K2CdSiO4 (space group I-4) by DFT-PBEsol -> electron effective mass 0.45 electron masses
SrGeF6 (space group Fm-3m) by WC -> electron effective mass 0.70 electron masses
Mg4CdSSe4 (space group Imm2) by r2SCAN+D3(BJ) -> electron effective mass 0.22 electron masses
Sr3Lu4O9 (space group R32) by DFT-r2SCAN -> electron effective mass 0.47 electron masses
KYSSe (space group R3m) by HISS -> electron effective mass 0.52 electron masses
BaSrAg4S4 (space group C2/m) by DFT-r2SCAN -> electron effective mass 0.20 electron masses
ordered Mg0.75Cd0.25At2 (space group I-42m) by DFT (LDA) -> electron effective mass 0.15 electron masses
BeCd3Te2Se2 (space group Cmm2) by WC -> electron effective mass 0.09 electron masses
LaYNb2O8 (space group I-4) by DFT-PBEsol (remark: doubtful) -> electron effective mass 2.92 electron masses
PbZn3Se2Te2 (space group R3m) by SCAN+rVV10 -> electron effective mass 0.51 electron masses
Cs2PbCl2Br2 (space group I4/mmm) by mBEEF -> electron effective mass 0.36 electron masses
InAlBP3 (space group Pmn2_1) by DFT (LDA) -> electron effective mass 0.36 electron masses
ZrSn3SSe7 (space group P3m1) by r2SCAN+D3(BJ) -> electron effective mass 0.50 electron masses
Rb2Mg2AsBi (space group P4mm) by DFT-PBEsol -> electron effective mass 0.08 electron masses
LiGaC (space group F-43m) by PBEsol+D3(BJ) -> electron effective mass 0.29 electron masses
CaCdSe2 (space group R-3m) by DFT-PBEsol -> electron effective mass 0.13 electron masses
CsLiSnBr4Cl2 (space group C2) by DFT-r2SCAN -> electron effective mass 1.05 electron masses
CdSbO2Cl (space group P2_1/m) by DFT-r2SCAN -> electron effective mass 0.72 electron masses
K2H2S (space group C2/c) by DFT-PBEsol -> electron effective mass 0.71 electron masses
RbK2TeH (space group P4/mmm) by LMBJ -> electron effective mass 0.54 electron masses
Cu4SiGeS4Te2 (space group Cm) by DFT (LDA) (remark: doubtful: the gap is so narrow that the bands may be inverted) -> electron effective mass 0.30 electron masses
AuPbCl3 (space group Pm) by TASK (remark: doubtful) -> electron effective mass 1.66 electron masses
Li2GeMoN4 (space group I-4) by r2SCAN+rVV10 -> electron effective mass 0.63 electron masses
ordered LiI0.5Br0.5 (space group I-42d) by DFT (LDA) -> electron effective mass 0.36 electron masses
CaPbHf2O6 (space group Imm2) by DFT-r2SCAN (remark: doubtful) -> electron effective mass 0.53 electron masses
Mg2Cd2Zn2Te5S (space group C2) by DFT-r2SCAN -> electron effective mass 0.15 electron masses
CsK2Rb2F5 (space group C2/m) by DFT-r2SCAN -> electron effective mass 0.48 electron masses
Rb2V2Br3Cl3 (space group Pm) by HSE03 (remark: not the ground state) -> electron effective mass 0.90 electron masses
K2HfBr6 (space group C2/m) by DFT-r2SCAN (remark: doubtful) -> electron effective mass 1.73 electron masses
ordered Sr0.75Ca0.25Se (space group Pm-3m) by DFT-PBEsol -> electron effective mass 0.37 electron masses
In4AlPAs4 (space group I-4m2) by TASK -> electron effective mass 0.08 electron masses
LiTiRuSb (space group F-43m) by DFT (LDA) -> electron effective mass 0.81 electron masses